formula; space group; case; theory; remark; result
Sc2Rh5AlB2; P4/mbm; -; r2SCAN; -; calculated E_gap (HOMO-LUMO) 0.000 eV
MgNi2In4; R-3m; (10-11) surface plane, 11.1-Å-thick slab; HSE12s; -; calculated energy band gap 0.00 eV
K5AuCl4; C2/m; Sr substituting for K (next to 6 Cl), 1 in 25; r2SCAN; doubtful; "net spin magnetisation per cell 0.497 μB; maximum spin magnetic moment on a single atom 0.018 μB"
La3SnO3; C2/m; Ga substituting for Sn, 1 in 4; PET-OMat-S (machine-learned potential); -; ΔE_sub 0.84 eV
BiAlTe3; P2_1/m; (0 1 0) surface plane, 12.4-Å-thick slab; PBEsol; -; calculated energy band gap 0.97 eV
Sr3Cu9Al2; C2/m; -; PBEsol; -; density of electronic states g(E) within roughly 0.4 eV on either side of the Fermi level 0.446 states/eV per atom
Co8Sn; I4/mmm; -; r2SCAN; -; average volume per atom 11.9 A^3/atom
Mg3Ag3Sn; P6_3/m; neutral Sn vacancy, 28 atoms/cell; r2SCAN; -; "mean radial shift ⟨Δr⟩ of the defect's first neighbours (negative if inward) -0.068 Å; largest atomic shift in the host crystal 0.110 Å"